Simulation summary

We ran RPBE on fcc Ir Σ5 (001) twist grain boundary containing Si (0.74 nm² per solute atom) (remark: the same calculation in r2SCAN missed its lab check) and found that its minimum segregation energy over all sites, relative to a substitutional site in bulk Ir (negative if bound) is -0.73 eV.